Computed values

According to rev-vdW-DF2, the reaction ring-C5* → CCCCC* on Ru(0001) (ring-C5: a ring of bare carbon atoms) (remark: this method missed its lab check) has an activation barrier from the adsorbed reactant of 0.35 eV.
At the PBEsol on r2SCAN geometries level, the intrinsic stacking fault (ISF) on (111) in cubic BN (#216) (under 2% compressive biaxial strain in the plane) shows a step in an electron's potential energy across the fault (going towards the cation face) of 0.053 eV.
At the r²SCAN level, the F-for-O substitution in amorphous In-Zn oxide with 1 In to every 2 Zn (at an O site originally bonded to Zn at 1.95 Å, Zn at 2.03 Å, In at 2.12 Å, In at 2.51 Å, Fermi level at the conduction band minimum, against ½F2 and ½O2) (remark: a learned potential made the glass; not checked against measurements; one site in one model) shows a formation energy (charge +1) of -1.73 eV.
According to r2SCAN on r2SCAN+rVV10 geometries, a Si atom (bonded to O and 3 Ir of the surface) of reacted SiH3 (split into Si (on Ir and O), OH (with O from the slab, with no bond to the surface) and 2 × H (on Ir)) on Ir(111)-(2×2) with 0.25 ML of O in fcc sites (coverage 0.98 per nm²) (remark: other products may be lower) has a Bader charge of Si (ground state) of 2.24 e, a Bader charge of Si (with the core hole, counting its charge) of 1.13 e and an adsorbate's gain of Bader electrons with the core hole (which overstates the charge transfer) of 2.11.
According to r2SCAN+rVV10, wurtzite ZnO with Mg on 50% of the cation sites, with the dopants filling adjacent basal planes in turn (stress-free, Zn24Mg24O48 cell, single domain) (remark: not checked against measurements) has a piezoelectric constant e33 of 1.58 C/m², a piezoelectric constant e31 of -0.64 C/m², a piezoelectric constant e15 of -0.47 C/m² and a piezoelectric constant e31,f of a clamped film of -1.57 C/m².
At the r²SCAN level, an isolated Al atom dissolved in bond-switching-generated amorphous SiO₂ of standard density (charge +1, mean over cells) (remark: the glass is a bond-switching model) shows a Bader charge of Al (at the transition state of migration) of 2.06 e, a net spin moment (at the transition state of migration) of 0 μB, a distance from Al to its nearest atom (at the transition state of migration) of 1.77 Å and a strain energy of the glass (at the transition state of migration) of 7.24 eV.
According to r2SCAN+rVV10, the ligand transfer O* + NbF5 → O-NbF4* + F*, which hands F to a top Hf atom (originally bonded to 6 O) on clean (1̄11) facet of m-HfO₂ (1.31 nm² cell) has a Bader charge of the reacting Hf atom at the transition state of 2.76 e, a Bader charge of the reacting O atom at the transition state of -1.15 e, a Bader charge of the reacting Nb atom at the transition state of 3.00 e and a Bader charge of the reacting F atom at the transition state of -0.74 e.
At the r2SCAN with semicore states level, an In atom (bonded to 5 O at 2.10 to 2.18 Å) in amorphous InGaZnO₄ (defect-free, quenched sample 4) (remark: such values missed their lab check, which had only other elements; a learned potential made the glass) shows a quadrupole coupling C_Q of ¹¹⁵In of 118 MHz.
At the ωB97M-V/SMD//B3LYP-D4 with 12 explicit outer waters level, the aqueous equilibrium [Co(C6H5O2)(H2O)4]⁺ ⇌ [Co(C6H4O2)(H2O)4] + H⁺ (ligand, in any protonation state: catecholate) (remark: this method missed its lab check; the method's mean absolute error on like measurements is 1.6 log units) shows a pKa at 25 °C of 4.8 and a standard Gibbs energy of reaction at 25 °C of 27.2 kJ/mol.
At the r2SCAN-D4//ωB97X-D3(BJ) level, the gas-phase ion-pair formation e⁻ + Mo(NtBu)2Me2 → Mo(NtBu)2Me⁺ + CH3⁻ + e⁻ (remark: not checked against measurements) shows a thermochemical threshold energy at 0 K of 9.35 eV.
According to ωB97M-V//ωB97X-D3(BJ), removal of one neutral chlorine atom from gaseous InClBr₂⁻ to leave InBr₂⁻ (remark: not checked against measurements) has a dissociation energy at 0 K of 2.79 eV.
According to RPBE, B sitting interstitially at the (101) twin boundary in TiSi₂ (C54 structure) (one solute atom per 0.80 nm², with a the shortest axis and c the longest) (remark: not checked against measurements) has a segregation energy from an interstitial site in bulk TiSi2 (negative if bound) (most stable site) of 0.18 eV.
According to ωB97M(2)//PBE0-D3(BJ), the gas-phase reaction Ti(tBu)Cl3 → TiCl3 + tBu has a bond dissociation enthalpy at 298 K of 202.7 kJ/mol.
According to HSE06 ΔSCF on r2SCAN+rVV10 geometries, a C atom (in C9H17N2Zr; bonded to 3 H and N; one of 4 alike) of the adsorbed product of the step O-H* + ZrCp(NMe2)3 → O-Zr(C5H5)(NMe2)2* + HNMe2 on hydroxylated α-Al2O3(0001), with 15.3 bridging OH per nm² (coverage 0.73 per nm²) (remark: not checked against measurements; the product may have lower forms) has a core-level C 1s binding-energy shift (relative to C bonded to 3 H and N in gaseous ZrCp(NMe2)3) of -1.52 eV.
At the r2SCAN+rVV10 level, Ir3 supported on H-capped Si(110), with a single H atom per top-layer Si atom (lowest form found, including any reaction with the surface) (remark: it reacts with the surface, and a lower structure may well be missing) shows a shortest Ir-Ir distance within the cluster of 2.87 Å, a shortest distance to a surface H atom of 1.60 Å, a net Hirshfeld spin moment on the cluster of 0.3 μB and an adhesion energy against the free cluster frozen in this shape (positive if bound) of 14.43 eV.
At the r2SCAN+rVV10//rev-vdW-DF2 level, the surface reaction SiF₂N(CH₃)₂_ads → N(CH₃)₂_ads + SiF₂_ads on NiSi₂(111), Si termination (remark: the same calculation in rev-vdW-DF2 missed its lab check) shows an activation barrier from the adsorbed reactant of 0.64 eV.
At the CCSD(T)//ωB97X-D3(BJ) level, the gas-phase ion-pair formation e⁻ + Se(iPr)2 → Se(iPr)⁻ + iPr⁺ + e⁻ (remark: not checked against measurements) shows a thermochemical threshold energy at 0 K of 8.12 eV.
According to transition-state theory on rev-vdW-DF2//r2SCAN+rVV10, the reaction Si-H* + aniline → Si-NHPh* + H2 on α-cristobalite SiO₂(101) with a surface Si-H density of 4.9 nm⁻² (1.63 nm² cell, gas at 10 Pa) (remark: this method missed its lab check on sticking probabilities) has a Arrhenius activation energy of the reaction from the adsorbed state (250 °C) of 1.76 eV, a log10 of the rate constant of the reaction from the adsorbed state in s⁻¹ (250 °C) of -5.0, a log10 of the reverse rate constant in s⁻¹ (250 °C) of -11.9 and a log10 of the reaction probability per collision (250 °C) of -18.6.
At the transition-state theory on optB88-vdW//r2SCAN+rVV10 level, the reaction O-H* + HfCl4 → O-HfCl3* + HCl at a full inhibitor layer of butylphosphonic acid (bound by BuPO3H2 + OH* → PC4H10O3* + H2O; 3.4 per nm²), less one molecule per cell, on amorphous MoO3 with 4.1 OH per nm² (a model of molybdenum's native oxide) (1.46 nm² cell, gas at 10 Pa) (remark: not checked against measurements; a structure isn't fully relaxed; from a constrained structure, not a true saddle; one patch of a glass that a learned potential made; the reference layer relaxed to a lower form; with estimated vibrations) shows a log10 of the net rate per site in s⁻¹, ignoring competing reactions (150 °C) of 4.2, a log10 of the net rate per site in s⁻¹, ignoring competing reactions (250 °C) of 4.1 and a log10 of the net rate per site in s⁻¹, ignoring competing reactions (350 °C) of 4.1.
According to HSE06 on r2SCAN geometries, an H atom (neighbours Ga at 1.59 Å (which has 3 O), Ga at 2.09 Å (4 O); nearest O at 2.41 and 2.68 Å) at an O vacancy holding one H (charge +1; as H on metal; the missing O was bonded to 3 Ga; nearest metals Ga at 1.8 Å, Ga at 2.2 Å, Ga at 2.3 Å, Ga at 2.8 Å and Ga at 3.4 Å) in a-In-Ga-O (cation ratio In:Ga = 1:5) (remark: such values missed their lab check, which had only other elements; a learned potential made the glass) has a quadrupole coupling C_Q of ²H of 0.084 MHz and a field-gradient asymmetry η of 0.12.
According to r2SCAN+rVV10//rev-vdW-DF2, the dissociation of adsorbed COOH into adsorbed CO₂ and H on the Ni/Si-terminated NiSi(111) surface (remark: not checked against measurements) has a reaction energy (each species adsorbed separately) of -0.59 eV.
At the r²SCAN level, cubic SiC (#216) (in shear on (111) along [1-10], other stresses relaxed) shows a distance between the Si-C neighbours that the load stretches most (at 0% shear strain) of 1.886 Å, a distance between the Si-C neighbours that the load stretches most (at 1.4% shear strain) of 1.886 Å, a distance between the Si-C neighbours that the load stretches most (at 3.5% shear strain) of 1.887 Å, a distance between the Si-C neighbours that the load stretches most (at 7% shear strain) of 1.890 Å, a distance between the Si-C neighbours that the load stretches most (at 10.5% shear strain) of 1.896 Å and a distance between the Si-C neighbours that the load stretches most (at 14% shear strain) of 1.903 Å.
At the optB88-vdW//rev-vdW-DF2 level, the reaction 1/2 [RhCl(CO)2]2(g) → Rh(s) + 1/2 Cl2(g) + 2 CO(g) (remark: this method missed its lab check, putting depositions too far uphill) shows an electronic reaction energy of 2.46 eV, a reaction free energy with each gas at 1 bar (200 °C) of 1.02 eV, a reaction free energy with each gas at 1 bar (300 °C) of 0.75 eV and a reaction free energy with each gas at 1 bar (400 °C) of 0.48 eV.
At the r²SCAN level, an extra Sr atom in organosilicate glass (SiCOH) with two methyl groups to three Si (charge 0, mean over cells' lowest sites) (remark: the glass is a bond-switching model) shows a Bader charge of Sr of 1.65 e and a net spin moment of 0 μB.
According to HSE06, O on N's site in beta-Si3N4 (P63/m) (on the N site with 3 Si neighbours at a mean 1.74 Å, net spin 1 μB at charge -2 and 0 μB at charge -3, in a metastable form at charge -3) (remark: it has rearranged away from the named sites; one charge is never the lowest (negative U); such barriers missed their lab check, and real ones can be far lower) has a classical capture barrier from the configuration-coordinate curves (electron capture at charge -2) of 0.03 eV and a Marcus capture barrier (electron capture at charge -2) of 0.02 eV.
According to rev-vdW-DF2, dissociation of adsorbed CH₃C(CH₂)NCCHN into adsorbed CH₂C(CH₂)NCCHN and an adsorbed H atom on Ni-terminated δ-Ni₂Si(100) (axes b < a < c) (remark: not checked against measurements) has a reaction energy (each species adsorbed separately) of 0.24 eV.
According to scalar-relativistic r2SCAN, an isolated neutral He–Zr atom pair (lowest electronic state found, head-on collision, by centre-of-mass energy) (remark: not checked against measurements) has a distance of closest approach (at 300 eV) of 0.4409 Å, a distance of closest approach (at 1000 eV) of 0.2559 Å and a distance of closest approach (at 3000 eV) of 0.1446 Å.
According to PBE0-D3(BJ)//ωB97X-D3(BJ), the gas-phase protolysis MoCp(CO)2(NO) + HCl → MoCl(CO)2(NO) + CpH (remark: the same calculation in ωB97M-V missed its lab check on activation energies) has an activation enthalpy at 298 K (from separated reactants, singlet path) of 97.9 kJ/mol.
According to ωB97M(2)//PBE0-D3(BJ), the gas-phase reaction Zr(OtBu)4 + HF → ZrF(OtBu)3 + tBuOH (remark: not checked against measurements; the saddle lies below the separated products; the reactants first form a complex; the barrier from the reactants' complex may be much higher) has an activation enthalpy at 298 K (one step, from separated reactants) of -44.1 kJ/mol.
According to ωB97M-V//PBE0-D3(BJ), the gas-phase reaction TeH(CF3) → Te + CHF3 (remark: not checked against measurements; the products need a change of spin) has an activation enthalpy at 298 K (one step) of 204.6 kJ/mol, a Gibbs energy of activation at 298 K and 1 bar (one step) of 205 kJ/mol, a Gibbs energy of activation at 500 K and 1 bar (one step) of 206 kJ/mol and a Gibbs energy of activation at 700 K and 1 bar (one step) of 208 kJ/mol.
At the HSE06 level, a vacancy of As next to interstitial H in zinc-blende GaAs (F-43m) (charge -1, spin 1/2, about C1 symmetry, nucleus: As with 4 Ga at 2.44 to 2.49 Å, 2.49 Å from the atom with the most spin) (remark: this charge is never the stable one; the isotropic part lacks core polarization; in a test radical the isotropic part was over 25% off the all-electron value) shows a principal ⁷⁵As hyperfine value (smallest in size) of 142 MHz, a principal ⁷⁵As hyperfine value (middle in size) of 146 MHz and a principal ⁷⁵As hyperfine value (largest in size) of 216 MHz.
According to r2SCAN+SOC, C36 NbZn2 (P63/mmc) (r2SCAN structure) has a mean Fermi velocity of 3.92 ×10⁵ m/s.